Calculated properties

r²SCAN molecular dynamics gives the recoil ejection of HfCl3 from the surface of a-HfO2, initially bare, after adding HCl at 5.0 nm⁻² (one trajectory at a recoil energy of 11.77 eV, collective outward-normal kick to HfCl3 including bridging ligands, 3 Hf-O and 2 Cl-Hf surface bonds, Hf 2.27 Å below the highest atom, 1.19 nm² cell, 0 K) (remark: may be off, as the trajectory didn't conserve energy well; a learned potential made the glass) a polar ejection angle θ of HfCl3(OH) at the moment of escape of 23 deg, a lateral center-of-mass kinetic energy of HfCl3(OH) upon detachment from the surface of 0.24 eV, an internal kinetic energy of HfCl3(OH) at the moment of escape of 1.19 eV, a slab KE as the HfCl3(OH) fragment clears the surface of 2.64 eV and a largest slab-atom displacement at the moment the ejected HfCl3(OH) comes clear of 3.01 Å.